Calculated properties

| Crystal | Space group | System | Method | Remark | Result |
|---|---|---|---|---|---|
| amorphous SiO2 with 4.1 OH per nm² | - | Hf atom (bonded to 4 O, and to O of the surface) of intact adsorbed Hf(OMe)4, coverage 0.69 per nm² | r2SCAN ΔSCF on r2SCAN+rVV10 geometries | not checked against measurements; one small patch, and a learned potential made the glass; the surface is metastable, as it has a lower form; less sure for a transition metal in a compound | core-level Hf 4f7/2 binding-energy shift (relative to Hf bonded to 4 O in gaseous Hf(OMe)4) 0.46 eV; initial-state part of the Hf 4f7/2 shift (relative to Hf bonded to 4 O in gaseous Hf(OMe)4) 1.24 eV; final-state (screening) part of the Hf 4f7/2 shift (relative to Hf bonded to 4 O in gaseous Hf(OMe)4) -0.78 eV |
| Si<sub>42</sub>C<sub>10</sub>O<sub>64</sub> model of amorphous silicon oxycarbide containing 9 at.% carbon and no hydrogen | - | one CO2 molecule, saddle point at a single cell's diffusion bottleneck, in an Si9O9 ring, centered 2.43 Å from the closest atom of the guest-free glass, closest contact d(C–O) = 2.52 Å | r2SCAN+rVV10 | the glass is a bond-switching model; for the intact gas, which may also react with the glass | harmonic wavenumber ν̃ of the 7th highest guest mode in a rigid glass matrix 140 cm-1; harmonic wavenumber ν̃ of the 8th highest guest mode in a rigid glass matrix 90 cm-1 |
| gaseous Pt(OAc)2 | - | name: bis(acetato)platinum | binary-encounter-Bethe (BEB) theory on Hartree-Fock orbitals with an ωB97M-V threshold | not checked against measurements; Hartree-Fock's electronic state may differ from DFT's | electron collisional ionisation rate coefficient in a Maxwellian plasma with kT_e = 2 eV 2.9e-16 m³/s; electron collisional ionisation rate coefficient in a Maxwellian plasma with kT_e = 3 eV 2.5e-15 m³/s; electron collisional ionisation rate coefficient in a Maxwellian plasma with kT_e = 5 eV 1.8e-14 m³/s; electron collisional ionisation rate coefficient in a Maxwellian plasma with kT_e = 10 eV 1.1e-13 m³/s |
| zinc blende GeSi | F-43m | Na<sub>Si</sub> | HSE | a charge may not be stable; a further charge may be stable | q<sub>min</sub> (lowest stable charge state) -3 e |